Crystal; System; Functional; Bader charge of the reacting W atom at the transition state [e]; Bader charge of the reacting C atom at the transition state [e]; Bader charge of the reacting H atom at the transition state [e]
bare tungsten(110); "reaction Hf(NMe2)4 → C8H23HfN4* + H* (by C-H scission; Hf(NMe2)4 = tetrakis(dimethylamido)hafnium) at a full inhibitor layer of 2,2,6,6-tetramethyl-3,5-heptanedione (enol) (bound by Hthd → C11H19O2* + ½ H2; 1.3 per nm²), simulation cell cross-section 1.48 nm²"; r²SCAN+rVV10; 0.15; 0.47; -0.33